Computed values

r²SCAN on r²SCAN+rVV10 geometries predicts that a free-standing ZrO2 slab (parent phase: cubic Fm-3m, orientation: (100), cation layers: 6) (H2O uptake: 1 per 26 Å² per face) (remark: not checked against measurements; the film left that phase as it relaxed, and what it became depends on the search; sensitive to the arrangement of H) has an absolute vacuum-level difference between the two surfaces of 0.00 eV.
PBEsol on r²SCAN+rVV10 geometries gives a substrate-free Hf0.5Zr0.5O2 film 8 cation layers thick, cut parallel to the (101) plane of the non-polar Pbcn crystal (indexed using lattice parameters 4.9, 5.7 and 5.2 Å, alternating planes of hafnium and zirconium, uptake of 3 H2O per 41 Å² cell on each face) (remark: not checked against measurements; sensitive to the arrangement of H) an absolute vacuum-level difference between the two surfaces of 0.00 eV.
LDA on r²SCAN+rVV10 geometries gives a Pbcn TiO2 (100) slab model (α-PbO2 prototype, 6 cation layers, no substrate) (H2O adsorbed on both surfaces at 3 per 27 Å² each, indexed to lattice parameters 4.5, 5.5 and 4.9 Å) (remark: not checked against measurements; some molecules are loosely bound and turn easily; sensitive to the arrangement of H) an absolute vacuum-level difference between the two surfaces of 0.02 eV.
PBEsol on r²SCAN+rVV10 geometries predicts that a free-standing HfO2 slab (parent phase: cubic Fm-3m, orientation: (111), cation layers: 5) (H2O uptake: 4 per 44 Å² per face) (remark: not checked against measurements; the film left that phase as it relaxed, and what it became depends on the search; sensitive to the arrangement of H) has an absolute vacuum-level difference between the two surfaces of 0.00 eV.